Computed values

K3AsP2 in C2/c, -0.8% uniaxial strain along [100] / HSE06 / effective mass of electrons 1.20 m_0
monoclinic Lu2Si2Se7 in C2/m / vdW-DF-C09 / effective mass of electrons 0.30 m_0
orthorhombic Ag2Ge4O9 in Pca2_1 / vdW-DF-cx / effective mass of electrons 0.28 m_0
chalcopyrite MgSiP2, under uniaxial strain of -0.5% in the [100] direction / HSE06 / effective mass of electrons 0.34 m_0